Computed values

Calculations on D019 ZrNi3 with r2SCAN+SOC yield a DOS within ~0.4 eV of EF of 0.335 states/eV per atom. With PBEsol, we obtain for neutral antisite Si on the Mg sublattice (site 2 of 2) in Mg2SnSiO6 (R3) (periodic cell with 40 atoms) an avg. 1NN radial relaxation around the defect (+ outward, − inward) of 0.074 angstrom and a maximum host-atom displacement of 0.411 angstrom. With PBEsol, we obtain for the (110) surface of Mg2SSe (P4/mmm) (13.3 Å film) a calculated lowest direct bandgap of 2.231 eV. Calculations on Ag (Fm-3m) with PBE yield a K0 of 88 GPa. In the lab, Ag (Fm-3m) shows a bulk modulus of 104 GPa (fcc).